DFT results

| formula | system | theory | ¹³C isotropic hyperfine parameter a_iso [MHz] | ¹³C anisotropic hyperfine parameter b (A∥ = a + 2b) [MHz] | Voronoi spin population of the atom [electrons] |
|---|---|---|---|---|---|
| 4H-silicon carbide | Cl dopant on a C site (Cl_{C}), 4H polytype, charge +2, spin 1/2, on the hexagonal site of C, about Cs symmetry, nucleus: C with 4 Si at 1.83 to 1.90 Å, 1.83 Å from the atom with the most spin, mean of 2 alike | PBEsol on HSE06 geometries | 12.2 | 1.93 | 0.025 |